First-principles data

amorphous Ga2O3, O atom (bonded to 3 Ga; 2.50 Å from the defect) at interstitial H (charge -1; as H on metal; nearest metals Ga at 1.7 Å, Ga at 1.8 Å, Ga at 2.6 Å, Ga at 2.9 Å and Ga at 3.2 Å) by HSE06 on r²SCAN geometries (remark: such values missed their lab check; a learned potential made the glass; usually not the lowest form at this charge) -> ¹⁷O quadrupolar coupling constant C_Q 5.96 MHz
a-InGaZnO4 cooled at a rate of 3 × 10¹² K/s, O atom (of a hydroxyl; neighbours Zn at 1.90 Å (which has 4 O), Zn at 1.95 Å (4 O), Zn at 2.03 Å (5 O); H at 1.032 Å; 1.03 Å from the defect) at interstitial H (charge +1; as a hydroxyl; nearest metals Zn at 2.3 Å, Zn at 2.4 Å, Zn at 2.5 Å, Ga at 2.6 Å and In at 2.9 Å) by HSE06 on r²SCAN geometries (remark: such values missed their lab check; a learned potential made the glass; includes a lasting rearrangement of the glass; the sign means little, as η is near 1) -> ¹⁷O quadrupolar coupling constant C_Q -3.01 MHz, η (EFG) 0.90
amorphous In-Ga mixed oxide with a molar In-to-Ga ratio of 2:1, O atom (bonded to 2 In and 1 Ga; 3.84 Å from the defect) at an O vacancy (charge 0; the missing O was bonded to 2 In and 1 Ga; nearest metals In at 1.7 Å, In at 1.9 Å, Ga at 2.0 Å, In at 3.6 Å and In at 3.8 Å) by LAK on r²SCAN geometries (remark: such values missed their lab check; a learned potential made the glass) -> ¹⁷O quadrupolar coupling constant C_Q 4.39 MHz
amorphous In-Zn mixed oxide with a molar In-to-Zn ratio of 5:1, O atom (bonded to 4 In at 2.15 to 2.35 Å), quenched, defect-free, sample ID 6 by HSE06 on r²SCAN geometries (remark: such values missed their lab check; a learned potential made the glass) -> ¹⁷O quadrupolar coupling constant C_Q -1.96 MHz